Computed values

formula  system  theory  V/N<sub>cation</sub> [Å³]
rock salt GaN with Be on 12.5% of the cation sites and Si on 12.5% of the cation sites  stress-free, one quasi-random Ga36Be6Si6N48 cell  r2SCAN+rVV10  18.01
sphalerite-structure GaN:(Li,Si) with 12.5 at.% Li and 25 at.% Si relative to all cations  unstressed, disorder represented by a single Ga<sub>30</sub>Si<sub>12</sub>Li<sub>6</sub>N<sub>48</sub> quasirandom cell  r2SCAN+rVV10  21.31